Compound  System  Theory  Remark  Result
gas-phase reaction Si(CH3)3(OCH3) + Si(OCH3)(OSiH3)3 → Si(CH3)3(OSi(OSiH3)3) + CH3OCH3  second reactant: a molecular model of a methoxy group; surface modeled: silica  PW6B95-D3(BJ)//ωB97X-D3(BJ)  not checked against measurements  molar reaction enthalpy Δ$_{r}$H at T = 298 K -44.9 kJ mol⁻¹
gas-phase reaction AlBr3 → AlBr2 + Br  -  ωB97M-V//PBE0-D3(BJ)  not checked against measurements  enthalpy change for the reaction at 298 K 403.1 kJ mol⁻¹
gas-phase reaction Si(CH3)3(N(CH3)2) → SiH(CH3)3 + CH3NCH2  -  r2SCAN-D4//PBE0-D3(BJ)  not checked against measurements  enthalpy change for the reaction at 298 K 149.1 kJ mol⁻¹
the gas-phase oxidative addition Ir(CH2CHCH2)(CO)3 + H2O → IrH(CH2CHCH2)(OH)(CO)3  -  PBE0-D3(BJ)//ωB97X-D3(BJ)  the same calculation in ωB97M-V missed its lab check on transition metals' reaction enthalpies  molar reaction enthalpy Δ$_{r}$H at T = 298 K 99.2 kJ mol⁻¹
the gas-phase oxidative addition Co(CO)3 + H2O → CoH(OH)(CO)3  -  PBE0-D3(BJ)//ωB97X-D3(BJ)  the same calculation in ωB97M-V missed its lab check on transition metals' reaction enthalpies  molar reaction enthalpy Δ$_{r}$H at T = 298 K 48.9 kJ mol⁻¹
gas-phase reaction ZrCl3(StBu) → ZrCl3(SH) + Me2C=CH2  -  ωB97M(2)//PBE0-D3(BJ)  not checked against measurements  ΔH(298 K) of reaction 83.4 kJ mol⁻¹
gas-phase reaction Al(CH3O)Cl2 → Al(HCHO)Cl + HCl  -  ωB97M-V//PBE0-D3(BJ)  not checked against measurements  enthalpy change for the reaction at 298 K 375.7 kJ mol⁻¹
gas-phase reaction SiH3OH → SiH2O + H2  -  optB88-vdW//PBE0-D3(BJ)  not checked against measurements  enthalpy change for the reaction at 298 K 157.8 kJ mol⁻¹
RhF$_{6}$ + SiH$_{2}$Cl$_{2}$ → RhClF$_{5}$ + SiH$_{2}$ClF (gas-phase ligand exchange)  -  PBE0-D3(BJ)//ωB97X-D3(BJ)  not checked against measurements  molar reaction enthalpy Δ$_{r}$H at T = 298 K -76.8 kJ mol⁻¹
gas-phase reaction Al(CH2CHCH2)(CH3)2 → Al(CH3)2 + CH2CHCH2  -  r2SCAN+rVV10//PBE0-D3(BJ)  not checked against measurements  enthalpy change for the reaction at 298 K 267.4 kJ mol⁻¹
gas-phase reaction AlH2Cl → AlH2 + Cl  -  RPBE//PBE0-D3(BJ)  not checked against measurements  enthalpy change for the reaction at 298 K 466.3 kJ mol⁻¹
vapor-phase abstraction reaction of MoCl$_{4}$ with hydrogen atoms producing MoCl$_{3}$ and HCl  -  PBE0-D3(BJ)//ωB97X-D3(BJ)  the same calculation in ωB97M-V missed its lab check on transition metals' reaction enthalpies  molar reaction enthalpy Δ$_{r}$H at T = 298 K -88.4 kJ mol⁻¹
gas-phase reaction CH3CH2CHCH2 → CH2CHCH2 + CH3  -  rev-vdW-DF2//PBE0-D3(BJ)  -  enthalpy change for the reaction at 298 K 301.7 kJ mol⁻¹
gas-phase ligand exchange AlH(CH3)2 + AlH(CH3)2 → AlH2(CH3) + Al(CH3)3  -  r2SCAN-D4//ωB97X-D3(BJ)  not checked against measurements  molar reaction enthalpy Δ$_{r}$H at T = 298 K 0.8 kJ mol⁻¹
the gas-phase ligand exchange SiH3N(CH3)2 + SiH2Cl2 → SiH3Cl + SiH2ClN(CH3)2  -  CCSD(T)//ωB97X-D3(BJ)  not checked against measurements  molar reaction enthalpy Δ$_{r}$H at T = 298 K -20.3 kJ mol⁻¹
gas-phase reaction Al(CH3CH(CH3)O)(CH3)2 + SiH3OSiOSiH3 → Al(Si(CH3)(OSiH3)2)(CH3CH(CH3)O)(CH3)  second reactant: a molecular model of a twofold Si, which is a silylene; surface modeled: silica  r2SCAN-D4//ωB97X-D3(BJ)  not checked against measurements; the new group bends back onto the metal, which a surface may not allow  molar reaction enthalpy Δ$_{r}$H at T = 298 K -150.1 kJ mol⁻¹